Computed values

- SrIr2Si2 (I4/mmm): r2SCAN net spin moment 0.0 μB per atom
- Sc2Ge2O7 (Fd-3m): r2SCAN0 net spin moment 0.0 μB per atom